ωB97X-D3(BJ) run on activated complex through which HI oxidatively adds to Ru(C₆H₆) in the gas phase to yield RuH(C₆H₆)I, triplet channel finished: magnitude of the imaginary vibrational frequency = 563 1/cm, Hirshfeld charge of the first reactant fragment = -0.12 e, net spin population on the first reactant fragment = 1.81
ωB97X-D3(BJ) run on the transition state of the gas-phase abstraction ScCl3 + H → ScCl2 + HCl, doublet path finished: magnitude of the imaginary vibrational frequency = 250 1/cm, length of the extra scandium-hydrogen bond connecting the two reaction partners = 2.45 angstrom, bond order (Mayer) of the additional Sc···H bonding interaction between the reactants = 0.14, Hirshfeld charge of the first reactant fragment = -0.15 e, net spin population on the first reactant fragment = 0.95
ωB97X-D3(BJ) run on the transition state of the gas-phase reaction MoO2Br2 + SiF(OSiH3)3 → MoO2BrF + SiBr(OSiH3)3, singlet path; second reactant: a molecular model of a fluoride; surface modeled: silica finished: magnitude of the imaginary vibrational frequency = 72 1/cm, Hirshfeld charge of the first reactant fragment = 0.10 e
ωB97X-D3(BJ) run on SiH(CH₃)₃ + O → SiH(CH₂)(CH₃)₂ + OH abstraction transition state in the gas phase, triplet channel finished: magnitude of the imaginary vibrational frequency = 1526 1/cm, Hirshfeld charge of the first reactant fragment = 0.13 e, net spin population on the first reactant fragment = 0.55
ωB97X-D3(BJ) run on transition state of the gas-phase ligand exchange Ti(N(CH3)2)3Cp + BH3 → TiH(N(CH3)2)2Cp + BH2N(CH3)2, reaction step 2 of 2 on the singlet potential energy surface finished: magnitude of the imaginary vibrational frequency = 98 1/cm, length of the extra titanium-boron bond connecting the two reaction partners = 2.81 angstrom, bond order (Mayer) of the additional Ti···B bonding interaction between the reactants = 0.25, Hirshfeld charge of the first reactant fragment = 0.25 e
ωB97X-D3(BJ) run on transition state of the gas-phase ligand exchange WOCl4 + Al(N(CH3)2)3 → WO(N(CH3)2)Cl3 + Al(N(CH3)2)2Cl, reaction step 2 of 2 on the singlet potential energy surface finished: magnitude of the imaginary vibrational frequency = 61 1/cm, Hirshfeld charge of the first reactant fragment = -0.23 e
ωB97X-D3(BJ) run on transition state of the gas-phase oxidative addition WCp2 + HCl → WHCp2Cl, on the singlet potential energy surface finished: magnitude of the imaginary vibrational frequency = 465 1/cm, Hirshfeld charge of the first reactant fragment = -0.21 e
ωB97X-D3(BJ) run on transition state of the gas-phase protolysis WH2Cp2 + CH3OH → WH2(CH3O)Cp + CpH, on the singlet potential energy surface finished: magnitude of the imaginary vibrational frequency = 1313 1/cm, Hirshfeld charge of the first reactant fragment = 0.03 e